Calculated properties

| formula | symmetry | system | functional | remark | result |
|---|---|---|---|---|---|
| ordered Cd0.5Hg0.5S | R3m, No. 160 | Al_{Cd} defect, substitution level 1/7 | DFT-PBE | - | theoretical largest energy gap near the Fermi level 0.256 eV; theoretical ε(lowest unoccupied) − ε(highest occupied) 0.000 eV |
| Co4GeSi3 | R3 | neutral Ge vacancy, 32-atom cell, from the pure elements | TPSS | doubtful: it includes the strain energy of another functional's geometry | formation energy 2.19 eV |
| CoCu3 | Pm-3m, No. 221 | - | MACE-MPA-0 (machine-learned potential) | - | formation energy 0.16 eV/atom |
| Ge2SiC | P-4m2 | P substituting for Si, 1 in 8 | DFT-r2SCAN | - | lattice parameter a 3.578 angstrom; c-axis length 5.122 angstrom; ⟨d_NN⟩ (dopant site, 4-fold coordination) 2.336 angstrom; change in cell volume per atom -0.071 % |